DFT results

r2SCAN+D3(BJ) predicts that a neutral interstitial Cu atom in InGaAsSb (P-4m2) (32-atom cell, chemical potentials of the pure elements) has an energy of formation of 1.57 eV. PBEsol+D3 predicts that a sheet of LuInI6 (C2) (1-layer slab) has a cleavage energy of 0.25 J/m². r²SCAN gives CsPdO6I (P312) a V/N of 17.6 A^3/atom. MS0 gives the Al2Si2O7 (010) surface (P21/c) (9.3 Å thick film) a CBM depth below vacuum of 3.22 eV. r²SCAN gives a Ga atom occupying a Nb lattice site in NbIr (P4/mmm) (1-in-16 replacement) an energy of substitution of 0.29 eV. PBEsol+DMFT predicts that the V5Mn6Ge (010) surface (Cmmm) (6.0 Å thick film) has a calculated band gap of 0.00 eV. HSE06+D3(BJ) predicts that a sheet of ordered PtS0.5Te1.5 (C2/m) (1-layer slab) has a calculated lowest direct bandgap of 1.017 eV. r²SCAN gives the (100) surface of Pb4S3Se (P21/m) (7.9 Å film) an ionization potential (IP) of 4.75 eV. GGA-PBEsol gives the ZrCu2Ga (10-10) surface (P63/mmc) (7.2 Å thick film) a work function φ of 3.95 eV. optB88-vdW predicts that a neutral interstitial C atom in TiPtSi (Pnma) (24-atom cell, chemical potentials of the pure elements) (remark: doubtful: it includes the strain energy of another functional's geometry) has an energy of formation of 2.15 eV. r²SCAN gives the La2Pd2In (100) surface (P4/mbm) (11.7 Å thick film) a DOS within ~0.2 eV of EF of 0.658 states/eV per atom. r2SCAN+rVV10 gives the CaHOF (100) surface (Pmn21) (7.0 Å thick film) a CBM depth below vacuum of 1.36 eV. HISS predicts that KUO3 (Pm-3m) (remark: doubtful) has a calculated max. energy gap near EF of 5.071 eV. mBEEF predicts that a neutral Bi antisite on the Ca site (site 2 of 2) in Ca2SnBiO6 (R3) (30-atom cell, chemical potentials of the pure elements) (remark: doubtful: it includes the strain energy of another functional's geometry) has an energy of formation of 4.11 eV. GGA-PBEsol gives a neutral interstitial O atom in In2GaSb3 (P21) (24-atom cell, chemical potentials of the pure elements) an energy of formation of -1.44 eV. MACE-MPA-0 (machine-learned potential) predicts that a vanadium atom occupying a Pd lattice site in L12 PdCu3 (Pm-3m) (1-in-8 replacement) has an energy of substitution of 1.20 eV.